BeSiAs2 (#33) by GLLB-SC → hole eff. mass (directional harmonic avg.) 0.305 m₀
LiSbSe2 (#166) by LDA → hole eff. mass (directional harmonic avg.) 0.667 m₀